hexagonal Ni₂Co₃Pd [P6̄m2, hexagonal], (112̄0) biaxial strain, ε = -1% by vdW-DF-C09 -> net magnetic moment μ 1.14 μB/atom
triclinic manganese orthovanadate [P1̄, triclinic] by MS0 -> net magnetic moment μ 1.15 μB/atom
CuMnAs [P4/nmm] by HSE06 (remark: not the ground state; doubtful: it relaxed to a cell whose proportions differ from the given one's by over 8%) -> net magnetic moment μ 1.62 μB/atom
D022 VPd3 [I4/mmm], +4.5% shear strain between [100] and [001] by GAM -> net magnetic moment μ 0.47 μB/atom
monoclinic NaCrTiS₄ [Cm, monoclinic] by LDA -> net magnetic moment μ 0.43 μB/atom
CrAu2 [Fmmm] by PBEsol+SOC -> net magnetic moment μ 0.00 μB/atom
tetragonal Pb₂Fe₂OS₂F₂ [I4/mmm, tetragonal], (001) biaxial strain, ε = -1% by r²SCAN+rVV10 -> net magnetic moment μ 0.89 μB/atom
tetragonal PtTiCuAl [P4₂/mmc, tetragonal] by PBEsol -> net magnetic moment μ 0.16 μB/atom
trigonal TiMnTe₄ [P3̄m1, trigonal], pressure: 2 GPa by r²SCAN+rVV10 -> net magnetic moment μ 0.51 μB/atom
EuAgSeF [P4/nmm], +2% uniaxial strain along [110] by SOGGA -> net magnetic moment μ 1.74 μB/atom
orthorhombic NiCd₃O₄ [Pmmm, orthorhombic] by MS-PBEl -> net magnetic moment μ 0.00 μB/atom
orthorhombic CaPdCoP₂ [F222, orthorhombic] by HSE06 -> net magnetic moment μ 0.36 μB/atom
tetragonal GdSnO [P4/nmm, tetragonal] by HSE06 -> net magnetic moment μ 2.32 μB/atom
tetragonal AgCo₇ [P4/mmm, tetragonal] by r2SCAN (remark: doubtful: two programs disagree under PBEsol) -> net magnetic moment μ 1.62 μB/atom
WTi3N4 [Pmm2] by LDA -> net magnetic moment μ 0.00 μB/atom
orthorhombic platinum manganese [Pmma, orthorhombic] by LDA -> net magnetic moment μ 0.00 μB/atom
Fe2NiPd [C2/m] by r2SCAN -> net magnetic moment μ 1.76 μB/atom
tetragonal RhNi₂Sn [P4/mmm, tetragonal] by optB88-vdW -> net magnetic moment μ 0.13 μB/atom
CrC [Fm-3m] by optB88-vdW -> net magnetic moment μ 0.66 μB/atom
Ag2RuBr6 [R-3] by PBEsol+SOC -> net magnetic moment μ 0.20 μB/atom
MnRh2Ga [Fm-3m] by HSE06 -> net magnetic moment μ 1.19 μB/atom
AuCrS2 [R-3m], +2% biaxial strain in the (10-10) plane by r²SCAN50 -> net magnetic moment μ 0.00 μB/atom
tetragonal LaCoAs [I4₁md, tetragonal], in the LaRhAs lattice by HSE06 -> net magnetic moment μ 0.33 μB/atom
tetragonal TbMn₂B₂ [I4/mmm, tetragonal] by r2SCAN (remark: not the ground state) -> net magnetic moment μ 2.02 μB/atom